Computed values

At the r²SCAN+rVV10//rev-vdW-DF2 level, the splitting of surface-bound CH₃OH into surface-bound CH₂OH and one hydrogen adatom on rhodium (211) precovered with methylcyclopentadienyl at an areal density of 1.7 nm⁻² (surface cell area 1.78 nm²) (remark: not checked against measurements; the layer has a lower arrangement that the search missed; the slab's lower magnetic state isn't used) shows a ΔE_rxn (species adsorbed separately) of -0.45 eV.